PBE+rVV10L predicts that Si2CO6 in C2 has a volume of 10 Å^3/atom.
DFT (PBEsol) predicts that Hf3Si3N8 in R3 (strained +3.38% in shear between [0001] and [1-100]) (remark: doubtful) has an electron effective mass of 1.01 m_0.
DFT (PBEsol) predicts that GeTiO4 in P-4m2 has a heat of formation of -2.3 eV/atom.
HSE03 gives Ge2Sb2S5 in Cm a theoretical E_g of 0.3 eV.
DFT (PBEsol) gives AuBiS2 (gold bismuth sulfide) in P3m1 (remark: doubtful) a density ρ of 7.498 g/cm3 and a lattice constant a of 4.168 Å.
CHGNet 0.3.0 (machine-learned potential) gives hafnium titanate in I-4m2 (under 5 GPa) a volume of 13 Å^3/atom.
HSE06@PBE gives Li2TaNbO6 in R3 (+0.75% biaxial strain in the (11-20) plane) a theoretical E_g of 5.4 eV.
SevenNet-0 (machine-learned potential) gives the Mo-Pt-Ni compound MoPtNi in Imm2 (-1% uniaxial strain parallel to [001]) an E_strained − E_unstrained of 0.575 meV atom⁻¹ and a stress along the uniaxial loading direction (positive for tension) of -1.314 GPa.